Calculated properties

crystal & symmetry & functional & density of states N(E) averaged over approximately E$_{F}$ ± 0.2 eV [states/eV per atom] & spin polarisation in the vicinity of the Fermi level [%] & largest atomic spin magnetic moment [Bohr magnetons] \\
\hline
TaCrNb$_{2}$C$_{4}$ & C2/m & r2SCAN meta-GGA & 0.315 & -3.97 & 2.343 \\